Simulation summary

Compound  Space group  Case  Functional  Remark  Surface energy [J/m²]
FeSe2  Pa-3  (111) surface, no spin  r²SCAN  -  1.20
Cu₉Mg₂Y(101̄1) surface  P6₃/mmc  -  r²SCAN  -  1.48
CuHg2InSe4  Cm  (31-3) surface  r2SCAN+rVV10  -  0.38
4Hc-TaSe₂(0001) surface  -  -  vdW-DF-cx  -  0.21
Co₅MgSc₁₂(011) surface  Immm  -  r²SCAN  -  1.26
LiAl12  I4/mmm  (100) surface  r²SCAN  -  0.82
Al₈Fe₄Sm(211) surface  I4/mmm  -  r²SCAN  -  1.85
ZnBeGe₂As₄(100) surface  I4̄  -  r²SCAN  -  1.07
ScSbS3  P21/m  (001) surface  r2SCAN+rVV10  -  0.14
Ba2Sb2O7  Imma  (100) surface  r2SCAN+rVV10  -  1.76
Ta₅Ge₃B(112̄0) surface  P6₃/mcm  -  r²SCAN  -  2.04
G-phase Co₁₆Nb₆Ge₇(311) surface  -  -  r²SCAN  -  2.31
rhodonite (MnSiO₃)  -  (11̄1) slab  r2SCAN+U  -  0.83
InNiMg(133) surface  Fddd  non-spin-polarized  r²SCAN  -  1.12
Mo₅Bi₁₄O₃₆(401) surface  C2  -  r²SCAN  -  0.56
W₃I₇(131̄) surface  C2/c  -  r²SCAN  may be polar  0.08